Within r2SCAN, Cu6GaGe (Pmm2) (remark: doubtful) is found to have an energy of mixing ΔE_mix (reference states: Cu3Ge and Cu3Ga, both in space group Pmmn) of 3.810 meV/atom.